amorphous InGaZnO4, O atom (bonded to 2 In and 1 Ga; to 3 In and 1 Ga without the defect; 3.47 Å from the defect) at interstitial H (charge -1; as a hydroxyl; nearest metals Ga at 2.4 Å, Ga at 2.6 Å, Zn at 2.9 Å, In at 2.9 Å and Zn at 3.0 Å) by HSE06 on r²SCAN geometries (remark: such values missed their lab check; a learned potential made the glass; it may ionize in a larger cell; metals trap two of the electrons, and in HSE06 such forms are almost never as stable as charge +1; includes a lasting rearrangement of the glass) -> ¹⁷O quadrupolar coupling constant C_Q 4.56 MHz